LiAgUBr6 in Pnn2 was studied in r²SCAN+U, where its V/N equals 30.0 Å3/atom.

praseodymium iridium germanide (PrIrGe) in Pnma was studied in DFT (r2SCAN), where its Pr 5d projected DOS at the Fermi level (states/eV per Pr atom) equals 0.39, its Ir 5d projected DOS at the Fermi level (states/eV per Ir atom) equals 0.38, its Ge 4s projected DOS at the Fermi level (states/eV per Ge atom) equals 0.026 and its Ge 4p projected DOS at the Fermi level (states/eV per Ge atom) equals 0.23.

titanium tungsten oxide (Ti7W6O30) in P1 was studied in r²SCAN+U, where its magnetic moment equals 0.01 μB per atom.

Within r²SCAN+rVV10, tin antimonide (Sn3Sb) in C222 is found to have a CIELAB lightness of 93, a CIELAB red-green coordinate a* of 0.00, a CIELAB b* of 1 and a chroma in the CIE L*a*b* colour space of 1.

strontium manganese indium chloride (SrMnInCl5) in C2/c was studied in r²SCAN+U+rVV10, where its largest magnetic moment from the spin density integrated over an atomic sphere equals 4.35 μ_B.

Within r²SCAN+rVV10, intermetallic AuBi2 in P-3m1 is found to have an Au 5d projected DOS at the Fermi level (states/eV per Au atom) of 0.092, a Bi 6s projected DOS at the Fermi level (states/eV per Bi atom) of 0.028 and a Bi 6p projected DOS at the Fermi level (states/eV per Bi atom) of 0.57.

Within DFT (r2SCAN), K2B4O5(OH)4·H2O in P-1 is found to have an elastic tensor component C24 of 2.2 GPa, an elastic tensor component C25 of -2.3 GPa, an elastic tensor component C26 of 3.3 GPa, an elastic tensor component C34 of 0.5 GPa, an elastic tensor component C35 of -1.0 GPa and an elastic tensor component C36 of -0.9 GPa.

intermetallic Mg4IrZn2 in R-3m was studied in DFT (r2SCAN), where its ρλ figure of merit along the worst transport axis equals 32.9 ×10⁻¹⁶ Ω m².

Pt4Cu in R-3m was studied in DFT (r2SCAN), where its interband ε2 at 3 eV equals 10 and its interband ε2 at 5 eV equals 4.5.

Within DFT (r2SCAN), potassium iron plutonium oxide (K2FePu3O12) in C2/m is found to have a NN Pu–O separation of 1.88 angstrom, a NN Fe–O separation of 1.90 angstrom and a NN K–O separation of 2.83 angstrom.

Within r²SCAN+rVV10, rubidium thallium samarium bromide (RbTl2SmBr6) in R3 is found to have an electron effective mass m* of 2.10 m0.

Within r²SCAN+U, MnFeP2O8 in P21/m is found to have a magnetic moment of 0.00 μB per atom.

Within DFT (r2SCAN), intermetallic Sc3NbCo4 in I4/mmm is found to have an elastic tensor component C11 of 224 GPa, an elastic tensor component C12 of 82.1 GPa, an elastic tensor component C13 of 70.3 GPa, an elastic tensor component C33 of 229 GPa, an elastic tensor component C44 of 70.7 GPa and an elastic tensor component C66 of 80.3 GPa.

Within r²SCAN+rVV10, sodium copper thorium chloride (NaCu2ThCl8) in P-1 is found to have a magnitude of ms(Cu) with SOC of 0.35 μ_B.

LiPbClF2 in Cmcm was studied in DFT (r2SCAN), where its hull distance equals 63 meV per atom, its cohesive energy Ec equals 3.92 eV atom⁻¹, its ρ_calc equals 5.41 g cm⁻³ and its heat of formation with spin-orbit effects included equals -2.353 eV atom⁻¹.

Within DFT (r2SCAN), intermetallic CaZnGa3 in I4mm is found to have an absolute value of the nuclear quadrupole coupling constant of zinc of 10.5 MHz and a highest nuclear quadrupole resonance frequency of zinc of 3.14 MHz.

intermetallic TiCu4ZnGa2 in P4/mmm was studied in DFT (r2SCAN), where its bulk modulus equals 138 GPa.

Within DFT (r2SCAN), intermetallic Mn5Ru in Cmmm is found to have a largest magnetic moment from the spin density integrated over an atomic sphere of 3.73 μ_B.

Within r²SCAN+U, Na2Fe3(PO4)3 in C2/c is found to have an effective mass of electrons along the crystallographic b axis of 6.5 m0 and an electron effective mass along c of 23 m0.

gadolinium aluminum carbide (GdAl3C3) in P63/mmc was studied in DFT (r2SCAN), where its n(Gd 5d) per atom summed over filled states equals 2.0, its n(Gd 4f) per atom summed over filled states equals 7.1, its DOS-weighted average of E − EF over occupied Gd 4f states equals -4.22 eV, its n(Al 3p) per atom summed over filled states equals 1.5, its n(C 2p) per atom summed over filled states equals 3.7 and its DOS-weighted average of E − EF over occupied C 2p states equals -2.87 eV.

intermetallic Ca2In6Ga in Cmmm was studied in DFT (r2SCAN), where its 400–700 nm absorption cross section per volume of a sphere in water in the small-particle limit equals 12 μm²/μm³ and its 700–1350 nm absorption cross section per volume of a sphere in water in the small-particle limit equals 2.8 μm²/μm³.

barium calcium copper silicide (BaCaCu2Si2) in P-3m1 was studied in DFT (r2SCAN), where its ωp equals 4.79 eV, its square root of the mean-square Fermi velocity equals 5.35 ×10⁵ m/s, its ρλ equals 13.4 ×10⁻¹⁶ Ω m², its lowest plasma frequency ωp equals 2.37 eV, its maximum Drude plasma frequency equals 5.62 eV and its ρ × λ (best axis) equals 10.5 ×10⁻¹⁶ Ω m².

Within r²SCAN+rVV10, C11H14ClNO3S in P-1 is found to have an absolute value of the nuclear quadrupole coupling constant of sulfur of 9.14 MHz, a highest nuclear quadrupole resonance frequency of sulfur of 4.59 MHz, an electric field gradient Vzz at Cl of 34.8 ×10²¹ V/m², a Cl-site field-gradient asymmetry parameter of 0.17, an absolute value of the nuclear quadrupole coupling constant of chlorine of 68.8 MHz and a highest nuclear quadrupole resonance frequency of chlorine of 34.6 MHz.

potassium cerium thorium sulfide (K3Ce2ThS6) in C2/m was studied in r²SCAN+rVV10, where its magnetic moment equals 0.00 μB per atom.